Calculated properties

* cotunnite hafnium dioxide, (001) biaxial strain, ε_∥ = +2.4%, ε_⊥ = 0: HSE06 theoretical E_g (direct) 5.039 eV, elastic strain energy 19.28 meV per atom, avg. in-plane stress (+ = tension) 12.21 GPa; vs observed: unstrained HfO2 (phase not stated): smallest direct gap = 5.9 eV
* Ga5 In1 P5 Sb1 (space group P3m1), biaxially strained by -1.2% in the (0001) plane: r2SCAN theoretical E_g (direct) 0.185 eV
* zinc-blende CdSe (space group F-43m), -2.4% uniaxial strain along [111]: DD-r2SCANH theoretical E_g (direct) 1.468 eV; vs observed: unstrained CdSe (zincblende, F-43m): band gap = 1.7 eV (300 K)
* Ba2 Bi1 Rb2 Sb1 (space group P-4m2), at the lattice parameters of K2Ba2BiSb: HSE06 theoretical E_g (direct) 1.413 eV
* Hg3 Mg1 Te5 Zn1 (space group R3m), -2.4% axial strain in the [11-20] direction: HISS theoretical E_g (direct) 0.785 eV, elastic strain energy 3.037 meV per atom, uniaxial stress (+ tensile, − compressive) -1.221 GPa
* K2HOCl (space group P21/m), +2% uniaxial strain along [001]: r2SCAN+D4 theoretical E_g (direct) 4.497 eV
* Cd1 Mg3 Se1 Te3 (space group P3m1): DSH theoretical E_g (direct) 2.775 eV
* O1 Sb2 Sr4 (space group I4mm), (001) biaxial strain, ε_∥ = +2.4%, ε_⊥ = 0: r2SCAN+D3(BJ)-ATM theoretical E_g (direct) 1.554 eV
* Ca1 O2 Zn1 (space group I4_1/amd): HSE06@PBE theoretical E_g (direct) 4.525 eV
* Cd1 S1 Te2 Zn2 (space group I-4m2), -1.5% axial strain in the [001] direction: DD-PBE0 theoretical E_g (direct) 1.702 eV
* As4 Si3 (space group P-43m): TPSS theoretical E_g (direct) 0.593 eV
* Cs1 Pb1 Se3 (space group P-1): DSH theoretical E_g (direct) 1.558 eV
* zirconium germanate (space group Cmmm), -2.25% axial strain in the [100] direction: DD-r2SCANH theoretical E_g (direct) 3.888 eV
* SnGeSb2S5 (space group R3m): rVV10 (remark: doubtful: the gap is so narrow that the bands may be crossed or inverted) theoretical E_g (direct) 0.147 eV
* Zr2SiGeO8 (space group I-4m2), +2% biaxial strain in the (110) plane, other dimensions held: HSE06 theoretical E_g (direct) 6.424 eV
* antiperovskite Ca3NSb, 3 GPa: GW (G0W0@PBE) theoretical E_g (direct) 0.877 eV